{"formula": "chalcopyrite AgAlS2", "case": "(110)-plane biaxial strain: +1.2%", "xc": "HSE06", "theoretical direct band gap [eV]": 3.138, "elastic strain energy [meV/atom]": 2.019, "average in-plane stress (σxx + σyy)/2 (tensile > 0) [GPa]": 1.285, "expt.": "unstrained AgAlS2 (chalcopyrite, I-42d): band gap 3.13 eV"}
{"formula": "ordered Ge0.25Si0.75", "sg": "Cmcm", "case": "(001)-plane biaxial strain: -2.25%", "xc": "GW (G0W0@HSE06)", "theoretical direct band gap [eV]": 0.825}